According to rev-vdW-DF2, B2NP in Pmm2, no. 25 (at 1 gigapascals) has an atomic volume of 12.1 Å³ per atom. At the PBE level, NaNdS2 in R-3m, no. 166 shows a maximum atom-resolved spin moment of 3.017 μB. According to PET-OMat-S (machine-learned potential), PdNi3SiGe3 in Pm has a compression modulus of 134 GPa. According to GW (G0W0@PBEsol), HfSiO4 (hafnium orthosilicate) in Cmmm, no. 65 has a calculated minimum direct band gap of 3.682 eV.